According to DD-RSH-CAM with spin-orbit coupling, CaGeO$_{3}$ wollastonite has a calculated energy by which the lowest direct gap exceeds the band gap with the DD-RSH-CAM functional of 0.12 eV.

At the DD-RSH-CAM with spin-orbit coupling level, cubic Li$_{3}$SbO$_{4}$ [#217] shows a calculated energy by which the lowest direct gap exceeds the band gap with the DD-RSH-CAM functional of 0.04 eV.